DFT results

AgAu2Sn [Cmc21, no. 36] was studied in GGA-PBEsol, where its calculated bandgap energy equals 0.00 eV.
antimonyl bromide [P4/nmm, no. 129] was studied in vdW-DF-cx (remark: doubtful: it relaxed to a cell whose proportions differ from the given one's by over 8%), where its average electron effective mass equals 0.40 m₀.
MnMoP2 [P63/mmc, no. 194] was studied in PET-OMat-S (machine-learned potential) (remark: without LO-TO splitting), where its ω_max(Γ) equals 417 1/cm.
Be4HgTe5 [I-4m2, no. 119] was studied in PBEsol0, where its absorption edge at α = 10 μm⁻¹ equals 3.195 eV, its R(589 nm) equals 22.31 %, its real refractive index (589 nm) equals 2.790, its extinction coefficient at 589 nm equals 0.000, its real refractive index (193 nm) equals 3.381 and its extinction coefficient at 193 nm equals 2.723.
Within WC, HfSiC2 [P63mc] is found to have a formation energy of -0.07 eV per atom.
Within GFN1-xTB (tight binding), Ga5N4P [I-4m2, no. 119] ((001) biaxial strain, ε = +0.5%) is found to have a volume of 14.9 Å³ per atom.
Within WC, LuCoF5 [C2/c, no. 15] is found to have a net magnetic moment μ of 0.43 μB/atom.
Within r2SCAN+D3(BJ), C24H15F6O8PTe8 [P-1, no. 2] is found to have a minimum optical phonon frequency ω_min at the Γ point (imaginary modes negative) of -1005 1/cm.
VTaGe [I4/mmm, no. 139] was studied in PET-OMat-S (machine-learned potential), where its minimum optical phonon frequency ω_min at the Γ point (imaginary modes negative) equals 91.05 1/cm.
Sr3AsClBr2 [P4/mmm, no. 123] ((001) biaxial strain, ε = -0.5%) was studied in LAK, where its mh* (harmonic average over directions) equals 0.450 m₀, its total energy per atom referenced to zero strain equals 0.672 meV/atom and its mean biaxial stress (tension positive) equals -0.484 GPa.
Within HSE, CdZn2O3 [P3m1, no. 156] ((10-10) biaxial strain, ε = +1.5%) is found to have a calculated bandgap energy of 1.08 eV.
Within optPBE-vdW, dimercury difluoride [I4/mmm, no. 139] is found to have a calculated bandgap energy of 1.56 eV.
Within r²SCAN, TiNbN [P4/nmm, no. 129] is found to have a density of states within about 0.2 eV of the Fermi energy of 0.410 states/eV per atom, a shear modulus (VRH average) of 92.28 GPa, a Hill-averaged Young's modulus of 244.0 GPa, a C11 of 384.8 GPa, a C12 of 173.7 GPa and a C13 of 145.6 GPa.
HfTiSe4 [Cm, no. 8] was studied in rVV10, where its formation energy equals -1.16 eV per atom.
Within MACE-MPA-0 (machine-learned potential), titanium dinitride [Pnnm, no. 58] is found to have a volume of 9.4 Å³ per atom.
RhIn [C2/m] was studied in DFT-LDA, where its density of states within about 0.2 eV of the Fermi energy equals 0.560 states/eV per atom and its avg. Fermi velocity vF equals 4.928 10⁵ m/s.
Mo3MnIr4 [Cmmm] was studied in optPBE-vdW, where its density of states within about 0.2 eV of the Fermi energy equals 0.714 states/eV per atom, its spin polarization around the Fermi energy equals 4.42 % and its largest atomic spin magnetic moment equals 2.256 μB.
Within SCAN+rVV10, elemental phosphorus [R-3m, no. 166] (under 6 GPa pressure) is found to have an average electron effective mass of 0.21 m₀. When P (black phosphorus, Cmce) at ambient pressure is measured, the electron mass is 0.362 m_e (single crystal, cyclotron mass, field perpendicular to ab plane, 1.3-3.2 meV, cyclotron resonance).
Within MACE-MPA-0 (machine-learned potential), MgMn4S3Se2 [R3m, no. 160] (remark: not the ground state) is found to have a shear modulus (VRH average) of 11.59 GPa, a Hill-averaged Young's modulus of 31.77 GPa, a C11 of 60.34 GPa, a C12 of 32.95 GPa, a C13 of 29.14 GPa and a C33 of 65.76 GPa.
Within TASK, ZnHgSSe [P3m1] (-3% biaxial strain in the (10-10) plane) is found to have a mh* (harmonic average over directions) of 0.348 m₀.
Within r²SCAN, Co3Zn2Sn [P-3m1, no. 164] (lattice parameters set to Co3Zn2Ge values) is found to have a density of states within about 0.2 eV of the Fermi energy of 0.364 states/eV per atom.
Within GGA-PBEsol, LiC2O2 [C2/m] is found to have a shear modulus (VRH average) of 15.26 GPa, a Hill-averaged Young's modulus of 40.80 GPa, a polycrystalline Poisson's ratio ν (Hill average) of 0.337, a vL (polycrystal) of 5.723 km s⁻¹ and a S-wave velocity of the polycrystalline material of 2.839 km s⁻¹.
MgMn4S4Te [I-4m2, no. 119] was studied in r²SCAN, where its largest atomic spin magnetic moment equals 4.460 μB.
Within r²SCAN, YPd5Al4 [P4/mmm, no. 123] (uniaxial [100] strain of -1.5%) is found to have a c of 16.05 Å, a volumetric mass density of 7.869 g/cc, a mean NN distance of 2.664 Å, a shortest Pd–neighbor distance in the first coordination shell of 2.600 Å and a longest Pd–neighbour distance in the first coordination sphere of 3.129 Å.